Calculated properties

CaYPd4Al2 (P-6m2), La substituting for Y, 1 in 4
functional: PBEsol
N(E) within ~0.4 eV of EF: 0.508 states/eV per atom

GaTlLi2Se4 (I-4, #82), neutral gallium antisite on the thallium site, relative to the pure elements, supercell of 64 atoms
functional: MS1
remark: doubtful: it includes the strain energy of another functional's geometry
energy of formation: -1.1 eV

Ca3Na6Ge3SeBr17 (P1, #1)
functional: r2SCAN0
calculated maximum gap around the Fermi energy: 2.889 eV
calculated HOMO-LUMO energy gap ΔEHL: 2.074 eV
maximum local spin moment: 0.265 Bohr magnetons

MgC2 (P42/mnm), (110) surface, 13.9 Å film
functional: r2SCAN+rVV10
calculated Eg (direct): 2.619 eV